Q: What does HSE give for a Hf_Ag center in chalcopyrite silver aluminum sulfide (I-42d, #122) (1 out of 8)?
A: The substitution energy is 2.5 eV.

Q: What does r²SCAN give for a Ga_Si center (site 1 of 7) in SnSi13 (Imm2, #44) (1 out of 26)?
A: The substitution energy is 0.6 eV.